Simulation summary

| Crystal | Case | Functional | Remark | Result |
|---|---|---|---|---|
| amorphous Ga-Zn-O with Ga:Zn = 5:1 | O atom (bonded to 1 Ga and 2 Zn; 3.56 Å from the defect) at interstitial H (charge +1; as a hydroxyl; nearest metals Ga at 2.3 Å, Zn at 2.3 Å, Ga at 2.6 Å, Ga at 2.7 Å and Ga at 2.8 Å) | DFT-r2SCAN | such values missed their lab check; a learned potential made the glass; includes a lasting rearrangement of the glass | quadrupole coupling C_Q of ¹⁷O 4.74 MHz; field-gradient asymmetry η 0.15 |
| amorphous In-Zn-O with In:Zn = 5:1 | O atom (bonded to 4 In; 3.15 Å from the defect) at interstitial H (charge -1; as H on metal; nearest metals In at 1.9 Å, In at 1.9 Å, In at 3.1 Å, In at 3.3 Å and Zn at 3.4 Å) | DFT-r2SCAN | such values missed their lab check; a learned potential made the glass; usually not the lowest form at this charge | quadrupole coupling C_Q of ¹⁷O -2.34 MHz; field-gradient asymmetry η 0.48 |
| amorphous indium gallium zinc oxide with an atomic ratio of In:Ga:Zn = 5:1:3 | O atom (bonded to 3 In and 1 Zn; 3.24 Å from the defect) at an O vacancy (charge +2; the missing O was bonded to 3 In and 1 Zn; nearest metals Zn at 2.1 Å, In at 2.5 Å, In at 2.6 Å, In at 2.8 Å and Zn at 3.1 Å) | LAK on r2SCAN geometries | such values missed their lab check; a learned potential made the glass; includes a lasting rearrangement of the glass | quadrupole coupling C_Q of ¹⁷O -2.53 MHz |
| amorphous indium gallium zinc oxide with an atomic ratio of In:Ga:Zn = 3:2:1 | O atom (bonded to 3 In and 1 Ga; to 2 In and 1 Ga without the defect; 3.63 Å from the defect) at interstitial H (charge -1; as H on metal; nearest metals In at 1.8 Å, In at 2.2 Å, Zn at 2.8 Å, In at 3.2 Å and Ga at 3.4 Å) | DFT-r2SCAN | such values missed their lab check; a learned potential made the glass; usually not the lowest form at this charge | quadrupole coupling C_Q of ¹⁷O -3.29 MHz; field-gradient asymmetry η 0.36 |
| non-crystalline Ga₂O₃ | O atom (neighbours Ga at 1.77 Å (which has 4 O), Ga at 1.83 Å (4 O), Ga at 2.19 Å (6 O); 3.29 Å from the defect) at an O vacancy holding one H (charge +1; as H on metal; the missing O was bonded to 3 Ga; nearest metals Ga at 1.7 Å, Ga at 1.9 Å, Ga at 2.8 Å, Ga at 2.9 Å and Ga at 3.2 Å) | LAK on r2SCAN geometries | such values missed their lab check; a learned potential made the glass | quadrupole coupling C_Q of ¹⁷O 4.94 MHz; field-gradient asymmetry η 0.80 |
| amorphous Ga-Zn-O with Ga:Zn = 1:1 | O atom (bonded to 1 Ga and 2 Zn; to 1 Ga and 3 Zn without the defect; 2.85 Å from the defect) at interstitial H (charge -1; as H on metal; nearest metals Zn at 1.7 Å, Zn at 1.8 Å, Zn at 2.3 Å, Zn at 2.4 Å and Zn at 2.7 Å) | LAK on r2SCAN geometries | such values missed their lab check; a learned potential made the glass; usually not the lowest form at this charge; includes a lasting rearrangement of the glass | quadrupole coupling C_Q of ¹⁷O -3.43 MHz |
| amorphous indium gallium zinc oxide with an atomic ratio of In:Ga:Zn = 2:3:1 | O atom (bonded to 1 In and 2 Ga; 3.49 Å from the defect) at interstitial H (charge -1; as H on metal; nearest metals Ga at 1.6 Å, In at 1.9 Å, Ga at 2.9 Å, In at 3.3 Å and Ga at 3.4 Å) | HSE06 on r2SCAN geometries | such values missed their lab check; a learned potential made the glass; usually not the lowest form at this charge; includes a lasting rearrangement of the glass | quadrupole coupling C_Q of ¹⁷O 2.80 MHz |
| amorphous indium gallium zinc oxide with an atomic ratio of In:Ga:Zn = 3:1:1 | O atom (bonded to 2 In and 1 Ga; 3.19 Å from the defect) at an O vacancy holding two H (charge +2; as one H on metal and a hydroxyl; the missing O was bonded to 3 In and 1 Zn; nearest metals In at 2.1 Å, In at 2.2 Å, Zn at 2.7 Å, In at 2.7 Å and Zn at 2.9 Å) | DFT-r2SCAN | such values missed their lab check; a learned potential made the glass | quadrupole coupling C_Q of ¹⁷O 5.40 MHz; field-gradient asymmetry η 0.32 |
| amorphous In-Ga-O with In:Ga = 2:1 | O atom (bonded to 3 In and 1 Ga; 3.53 Å from the defect) at interstitial H (charge -1; as a hydroxyl; nearest metals Ga at 2.5 Å, In at 2.6 Å, In at 2.7 Å, Ga at 2.8 Å and In at 3.5 Å) | DFT-r2SCAN | such values missed their lab check; a learned potential made the glass; it may ionize in a larger cell; metals trap two of the electrons, and in HSE06 such forms are almost never as stable as charge +1 | quadrupole coupling C_Q of ¹⁷O 2.55 MHz; field-gradient asymmetry η 0.50 |
| amorphous indium gallium zinc oxide with an atomic ratio of In:Ga:Zn = 4:1:1 | O atom (bonded to 2 In, 1 Ga and 1 Zn; 3.52 Å from the defect) at an O vacancy with one H 2.6 Å away (charge -1; as H on metal; the missing O was bonded to 3 In and 1 Zn; the metals nearest to the vacant site are Ga at 1.7 Å, In at 1.7 Å, In at 2.5 Å, In at 2.9 Å and Zn at 3.2 Å) | HSE06 on r2SCAN geometries | such values missed their lab check; a learned potential made the glass; metals trap two of the electrons, and in HSE06 such forms are almost never as stable as charge +1 | quadrupole coupling C_Q of ¹⁷O -2.44 MHz |
| amorphous indium gallium zinc oxide with an atomic ratio of In:Ga:Zn = 1:3:6 | O atom (bonded to 1 Ga and 2 Zn; 3.38 Å from the defect) at interstitial H (charge -1; as H on metal; nearest metals Zn at 1.7 Å, Zn at 1.7 Å, Ga at 2.9 Å, Zn at 3.1 Å and Ga at 3.4 Å) | DFT-r2SCAN | such values missed their lab check; a learned potential made the glass; usually not the lowest form at this charge | quadrupole coupling C_Q of ¹⁷O 4.85 MHz; field-gradient asymmetry η 0.77 |
| non-crystalline In₂O₃ | O atom (bonded to 3 In; 2.93 Å from the defect) at an O vacancy holding one H (charge +1; as H on metal; the missing O was bonded to 3 In; nearest metals In at 2.1 Å, In at 2.2 Å, In at 2.3 Å, In at 3.1 Å and In at 3.2 Å) | DFT-r2SCAN | such values missed their lab check; a learned potential made the glass | quadrupole coupling C_Q of ¹⁷O 5.55 MHz; field-gradient asymmetry η 0.31 |
| amorphous In-Ga oxide (In:Ga = 1:2) | O atom (bonded to 1 In and 2 Ga; 2.97 Å from the defect) at an O vacancy holding two H (charge 0; as two H on metals; the missing O was bonded to 3 Ga; nearest metals Ga at 1.9 Å, Ga at 2.3 Å, Ga at 2.7 Å, Ga at 3.0 Å and Ga at 3.3 Å) | LAK on r2SCAN geometries | such values missed their lab check; a learned potential made the glass; includes a lasting rearrangement of the glass | quadrupole coupling C_Q of ¹⁷O 3.83 MHz |
| amorphous Ga-Zn-O with Ga:Zn = 1:5 | O atom (bonded to 1 Ga and 3 Zn; to 1 Ga and 2 Zn without the defect; 3.48 Å from the defect) at interstitial H (charge +1; as a hydroxyl; nearest metals Zn at 2.4 Å, Zn at 2.5 Å, Zn at 2.6 Å, Zn at 2.6 Å and Ga at 2.8 Å) | LAK on r2SCAN geometries | such values missed their lab check; a learned potential made the glass | quadrupole coupling C_Q of ¹⁷O -1.44 MHz |
| amorphous indium gallium zinc oxide with an atomic ratio of In:Ga:Zn = 1:4:1 | O atom (bonded to 2 In, 1 Ga and 1 Zn; 2.83 Å from the defect) at interstitial H (charge +1; as a hydroxyl; nearest metals Zn at 2.5 Å, Ga at 2.6 Å, In at 2.6 Å, Ga at 2.8 Å and Ga at 2.8 Å) | DFT-r2SCAN | such values missed their lab check; a learned potential made the glass; includes a lasting rearrangement of the glass | quadrupole coupling C_Q of ¹⁷O -3.10 MHz; field-gradient asymmetry η 0.84 |
| amorphous indium gallium zinc oxide with an atomic ratio of In:Ga:Zn = 10:1:1 | O atom (bonded to 4 In; 2.69 Å from the defect) at an O vacancy holding one H (charge -1; as H on metal; the missing O was bonded to 3 In and 1 Ga; nearest metals In at 1.8 Å, Ga at 1.9 Å, In at 2.4 Å, In at 2.8 Å and In at 3.4 Å) | DFT-r2SCAN | such values missed their lab check; a learned potential made the glass; it may ionize in a larger cell; metals trap two of the electrons, and in HSE06 such forms are almost never as stable as charge +1; the sign means little, as η is near 1 | quadrupole coupling C_Q of ¹⁷O -2.27 MHz; field-gradient asymmetry η 0.95 |